compound, symmetry, theory, mean atomic volume [A^3/atom]
Ca5Sn3, I4/mcm, r²SCAN, 32.0